First-principles data

amorphous SiO2 with 4.1 OH per nm², reaction O-H* + O-SiH2I* → (O)2SiH2* + HI (later ligand exchange; following O-H* + SiH2I2 → O-SiH2I* + HI; the grafted Si is bonded to one O of the surface), 1.45 nm² cell | ωB97M-V//r2SCAN+rVV10 with a CCSD(T) cluster correction (remark: not checked against measurements; one patch of a glass that a learned potential made) | reaction energy (to the separated products): 0.08 eV | reaction energy (to the adsorbed products, before desorption): -0.18 eV | desorption energy of the gaseous product: 0.26 eV
aqueous conversion of [Hf(SO4)(H2O)7]²⁺ (square antiprismatic, singlet, ligand bound by 1 sulfuryl O) to [Hf(SO4)(H2O)6]²⁺ (dodecahedral, singlet, ligand bound by 2 sulfuryl O), balanced by liquid water; ligand, in any protonation state: sulfate | LC-ωPBE-D3(BJ)/SMD//B3LYP-D4 with no outer waters (remark: not checked against measurements) | standard Gibbs energy change at 25 °C: -14.8 kJ/mol
gaseous GeOCl, name: chlorooxogermanium | ωB97M-V//ωB97X-D3(BJ) | O 2p share of the extra electron's orbital in the relaxed anion: 52 % | Cl 3p share of the extra electron's orbital in the relaxed anion: 20 % | Ge 4s share of the extra electron's orbital in the relaxed anion: 16 % | Ge 4p share of the extra electron's orbital in the relaxed anion: 9 % | root-mean-square radius of the extra electron's orbital in the relaxed anion: 1.9 Å
bare Ru(0001) slab, reaction Ru(EtCp)2 → C14H17Ru* + H* (by C-H scission; Ru(EtCp)2 = bis(ethylcyclopentadienyl)ruthenium) at a full inhibitor layer of N,N-dimethylaniline (bound by PhNMe2 → C8H10N* + ½ H2; 1.9 per nm²), 10 Pa gas pressure, 1.57 nm² cell | transition-state theory on r2SCAN+rVV10 (remark: not checked against measurements; with estimated vibrations) | Arrhenius activation energy of the reaction from the adsorbed state (250 °C): 1.28 eV | log10 of the prefactor of the reaction from the adsorbed state in s⁻¹ (250 °C): 12.8 | log10 of the rate constant of the reaction from the adsorbed state in s⁻¹ (250 °C): 0.5 | log10 of the reverse rate constant in s⁻¹ (250 °C): 10.6 | log10 of the reaction probability per collision (250 °C): -10.2
ordinary bond between two As atoms in the near-interface region of Al2O3 on (001)-oriented, As-terminated In0.5Ga0.5As, 1.2 Å into the In0.5Ga0.5As from interface 2, the lower As-terminated (001) face of In0.5Ga0.5As against Al2O3, total charge +1, reaction: among the atoms of As-H-As, a step that breaks As-As and As-H and forms As-As and O-H | r²SCAN (remark: one path at one site in one model; a more direct path may be much lower; more than one step, with one saddle converged; not checked against measurements) | forward barrier: 1.80 eV | reverse barrier: 0.64 eV
the gas-phase dissociative ionization e⁻ + NiFCl → NiCl + F⁺ + 2 e⁻ | ωB97M-V//ωB97X-D3(BJ) (remark: not checked against measurements; an electronic state is unsure) | thermochemical threshold energy at 0 K: 22.05 eV
reaction CH2CC* + O* → CHCC* + OH* on the Mo(110) surface | rev-vdW-DF2 (remark: this method missed its lab check) | activation barrier from the separately adsorbed reactants: 1.45 eV
cubic Ag [Fm-3m, No. 225], boron in an interstitial position (B(i)) | LAK + defect scattering theory | residual resistivity in the dilute limit: 7.27 μΩ cm per at.%
Cu [Fm-3m], Ar on Cu's site | r²SCAN | relaxation volume (216-site supercell): 14.8 Å³ | distance from the defect atom to the nearest Cu atom: 2.67 Å | Bader charge of the Ar defect atom: -0.15 e
180° domain wall on (010) in ferroelectric orthorhombic Pca2_1 HfO2 with N substituted for O at the wall, with the tetragonal pattern reversed and the polar layers in register, which is locally Pbca, charge -1, defect at (0.25, 0.75, 0.25) of the non-polar parent's cell, 3-fold O site, one defect per 53 Å² of wall, wall moving with oxygen staying in its cation tetrahedron | LDA on r2SCAN+rVV10 geometries (remark: not checked against measurements; uncorrected for its images' field, which can attract the wall) | barrier for the wall to step through the defect (easier direction): 1.784 eV | barrier for the wall to step through the defect (harder direction): 1.823 eV | highest overall climb for the wall to pass the defect (easier direction): 2.186 eV | highest overall climb for the wall to pass the defect (harder direction): 2.224 eV
amorphous Ga-Zn mixed oxide with a molar Ga-to-Zn ratio of 5:1, O atom (neighbours Ga at 1.82 Å (which has 3 O), Ga at 1.86 Å (4 O), Ga at 2.35 Å (5 O); 2.84 Å from the defect) at an O vacancy holding one H (charge 0; as H on metal; the missing O was bonded to 3 Ga and 1 Zn; nearest metals Ga at 1.6 Å, Ga at 1.9 Å, Ga at 2.3 Å, Zn at 2.7 Å and Ga at 3.4 Å) | HSE06 on r2SCAN geometries (remark: not checked against measurements; a learned potential made the glass; this form is never the stable one in HSE06) | isotropic ¹⁷O hyperfine coupling: -64.0 MHz | principal ¹⁷O hyperfine value (smallest in size): -43.0 MHz | principal ¹⁷O hyperfine value (middle in size): -44.0 MHz | principal ¹⁷O hyperfine value (largest in size): -106 MHz
[Fe(S2O3)(H2O)5]⁺ in aqueous solution, octahedral, sextet, ligand bound by 1 S; ligand, in any protonation state: thiosulfate | B3LYP-D4/C-PCM with no outer waters | O-H bond length of the most positive H: 0.973 Å | zero-point energy: 368.5 kJ/mol | coordination number of Fe: 6
gas-phase dipolar dissociation e⁻ + GaCl2(OH2) → GaCl2⁻ + H2O⁺ + e⁻ | PBE0-D3(BJ)//ωB97X-D3(BJ) (remark: not checked against measurements) | thermochemical threshold energy at 0 K: 10.00 eV
cyclo[CCCH2CH2CCCH2CH]* + O* → cyclo[CCCH2CHCCCHCH2]* + OH* on Ir(211) | RPBE//rev-vdW-DF2 | activation barrier from the separately adsorbed reactants: 1.82 eV
tetragonal Sb2 Ti1 [I4/mcm, No. 140], cell and coordinates from the r²SCAN meta-GGA | r2SCAN with spin–orbit coupling + Boltzmann transport with a constant mean free path (remark: the same calculation in r2SCAN missed its lab check) | apparent carrier density from the size of the mean Hall coefficient at 295 K: 0.180 ×10²² cm⁻³ | Hall mobility at 295 K per nm of mean free path: 4.80 cm²/(V s)
surface reaction COH* → CO* + H* on the Si-terminated MnP-type RhSi(011) surface (axes b < a < c) | harmonic transition-state theory on RPBE//rev-vdW-DF2 | log10 of the forward rate constant in s⁻¹ (200 °C): 9.7 | log10 of the forward rate constant in s⁻¹ (300 °C): 10.3 | log10 of the forward rate constant in s⁻¹ (400 °C): 10.7 | log10 of the backward rate constant in s⁻¹ (300 °C, per site at unit coverages): -3.6
Hf0.5Zr0.5O2 (polar orthorhombic, Pca2_1) co-doped with Y on 3.12% and Sc on 3.12% of cation sites, with charge-compensating vacancies on 1.56% of the O sublattice, zero external stress, one Hf15Zr15YScO63 SQS supercell, one domain, index 1 for the long axis and 3 for the polar axis, pointing along P relative to fluorite | r2SCAN+rVV10 (remark: not checked against measurements) | piezoelectric constant e33: -1.35 C/m² | piezoelectric constant e31: -1.31 C/m² | piezoelectric constant e32: -1.47 C/m² | piezoelectric constant e15: -0.19 C/m² | piezoelectric constant e24: 0.67 C/m²
zinc-blende AlP [F-43m], interstitial Si | r²SCAN (remark: the guest may have taken a host atom's site; this charge state isn't settled) | Bader charge of the Si atom (defect charge +4): 1.99 e
amorphous 2:1:2 indium-gallium-zinc oxide, In atom (neighbours O at 2.07, 2.19, 2.26 and 2.61 Å; nearest metal Zn at 2.89 Å; 2.74 Å from the defect) with the most spin in its sphere at an O vacancy holding one H (charge 0; as H on metal; the missing O was bonded to 1 In, 1 Ga and 1 Zn; nearest metals Ga at 1.8 Å, Zn at 1.9 Å, In at 2.7 Å, Zn at 3.0 Å and Zn at 3.3 Å) | r²SCAN (remark: not checked against measurements; a learned potential made the glass; it may ionize in a larger cell; this method's Ga and In couplings were 30 to 70% too small in two measured radicals; the isotropic part lacks core polarization; this form is never the stable one in HSE06) | isotropic ¹¹⁵In hyperfine coupling: 6523 MHz | principal ¹¹⁵In hyperfine value (smallest in size): 6444 MHz | principal ¹¹⁵In hyperfine value (middle in size): 6448 MHz | principal ¹¹⁵In hyperfine value (largest in size): 6676 MHz
perovskite phase of SrTiO3, (111) film at +0.5% biaxial strain, space group Cc, pseudocubic axes a ≤ b ≤ c | LDA (remark: not checked against measurements; functionals disagree on how polar it is; omits the quantum motion that keeps real SrTiO3 non-polar) | mean polar displacement of Ti along a: 0.016 Å | mean polar displacement of Ti along b: 0.017 Å | mean polar displacement of Ti along c: 0.017 Å
pair of neutral Li and F atoms in vacuum, vs. Ecm, classical scattering on the repulsive part of V(r), lowest state found | scalar-relativistic CCSD(T) (remark: not checked against measurements) | momentum-transfer cross section (at 100 eV): 0.965 Å² | momentum-transfer cross section (at 300 eV): 0.392 Å²
underdense amorphous InGaZnO4 of density 5.24 g/cm³, In atom (neighbours O at 2.07, 2.11, 2.15, 2.16 and 2.21 Å; nearest metal Ga at 2.98 Å; 7.3 Å from the defect) at an O vacancy holding two H (charge +1; as one H on metal and a hydroxyl; the missing O was bonded to 1 In, 1 Ga and 1 Zn; nearest metals Ga at 1.7 Å, Zn at 2.0 Å, Zn at 2.9 Å, In at 3.0 Å and In at 3.6 Å) | LAK on r2SCAN geometries (remark: a learned potential made the glass) | net s spin on the atom (in its PAW sphere): 0.003 electrons | net p spin on the atom (in its PAW sphere): 0.000 electrons | net d spin on the atom (in its PAW sphere): 0.000 electrons
monoclinic As2Se3 [P21/c, No. 14], hydrogen in an interstitial position (H(i)) | r2SCAN+rVV10 with HSE06 band edges (remark: a lower state may be missing) | zero phonon line (electron capture at charge 0): 1.19 eV | relaxation energy (electron capture at charge 0): 0.38 eV | mean phonon energy (electron capture at charge 0): 61 meV | classical barrier to nonradiative capture (electron capture at charge 0): 0.43 eV | emission width at 300 K (electron capture at charge 0): 0.39 eV
gaseous Mo(CO)4(OH2), name: aquatetracarbonylmolybdenum | B2GP-PLYP-D3(BJ)//ωB97X-D3(BJ) (remark: not checked against measurements) | vertical ionization energy: 7.92 eV | adiabatic ionization energy: 7.66 eV | adiabatic electron affinity: 1.15 eV | anion vertical detachment energy: 1.58 eV
inward migration of atomic carbon at the (111) surface of rhodium, C coverage 1.8 × 10¹⁴ cm⁻², on-surface → subsurface (to 2.15 Å depth), lowest-energy site for each | rev-vdW-DF2 + harmonic transition-state theory | log10 of the rate constant in s⁻¹ (200 °C): 1.2 | log10 of the rate constant in s⁻¹ (300 °C): 3.2 | log10 of the rate constant in s⁻¹ (400 °C): 4.7
orthorhombic Pd2 Zn1 [Pnma, No. 62] | rev-vdW-DF2 | highest phonon frequency, without LO-TO splitting: 235 cm-1 | zero-point energy: 0.027 eV/atom | vibrational entropy at 298 K per mole of formula units: 109.7 J/(mol K)
cubic Al3 Sc1 [Pm-3m, No. 221], molybdenum diffusion via vacancies, replacing aluminum, with an aluminum-site vacancy as its partner | r²SCAN (remark: not checked against measurements; activation energies built on it missed their lab check) | migration barrier (in all three dimensions): 2.03 eV | top of the highest hop in which the guest moves (above the lowest guest-vacancy pair): 2.03 eV
an isolated pair of neutral Rh and Pd atoms, lowest electronic state found, relative to the separate atoms | scalar-relativistic LDA (remark: not checked against measurements) | interaction energy (1.4 Å apart): 28.02 eV | interaction energy (1.5 Å apart): 16.04 eV | interaction energy (1.6 Å apart): 8.402 eV | interaction energy (1.8 Å apart): 0.448 eV | interaction energy (2 Å apart): -2.381 eV | interaction energy (2.2 Å apart): -3.027 eV
ZrCl4 on the (101) face of fluorinated anatase TiO2 with 5.2 terminal F and 5.2 bridging F per nm², adsorbed as the whole molecule, 0.86 per square nanometre | r2SCAN+rVV10 (remark: not checked against measurements) | adsorption energy (negative if bound): -0.56 eV
orthorhombic Ge1 Mg1 Ni1 [Pnma, No. 62] | GGA-PBEsol (remark: not checked against measurements) | Fermi surface area summed over both spins: 21.7 Å⁻² | mean Fermi velocity: 6.00 ×10⁵ m/s | density of states at the Fermi level: 0.384 states/(eV atom)
organosilicate glass (SiCOH) with CH3/Si = 1/3 (Si30C10O55H30 model), one Kr atom, transition state with closest guest–host pair Kr···H at 2.66 Å, in one cell's bottleneck centred 1.07 Å from the nearest atom of the glass without the guest | r2SCAN+rVV10 (remark: the glass is a bond-switching model) | Bader charge of Kr: 0.01 e | largest displacement of an atom of the glass: 1.90 Å | strain energy of the glass: 0.60 eV
pristine TiN(100), Al atom (bonded to 2 C and Cl, and to N of the surface) of intact adsorbed AlMe2Cl, adsorbed at a surface density of 0.86 × 10¹⁴ per cm² | PBEsol ΔSCF on r2SCAN+rVV10 geometries (remark: not checked against measurements) | core-level Al 2p3/2 binding-energy shift (relative to Al bonded to 2 C and Cl in gaseous AlMe2Cl, after adding the adsorbate-free surface's work function): -3.63 eV